First-principles data

[RPBE] Ga₈Pt₅Cs (space group No. 123) (remark: on (001)): zero-charge potential calculated with the RPBE functional = -2.28 V, electrochemical double layer capacitance per unit area at the RPBE level = 12.5 μF/cm²
[r2SCAN meta-GGA] Fe2Pt6Be (space group Fm-3m): magnetic moment per atom = 0.00 μ_B/atom